compound; space group; case; measured; functional; result
SiO2; Ibam; (100) surface; SiO2 (amorphous): mean surface energy 0.259 J/m² (296 K, surface in air, HF solution calorimetry); r2SCAN; surface energy σ 1.41 J m⁻²
MgZr4N5; No. 87; -; -; r2SCAN; "ρ 6.49 g/cm3; energy relative to the most stable decomposition products 13 meV atom⁻¹; cohesive energy E_c 6.66 eV atom⁻¹; density of states at the Fermi energy 0.21 per eV per atom"
HoPt3; Pm-3m; -; -; r2SCAN; "modulus of elasticity in shear 80 GPa; Young's modulus 211 GPa"
TaFeSi2; No. 71; (100) surface plane; -; r2SCAN; work function Φ 4.25 eV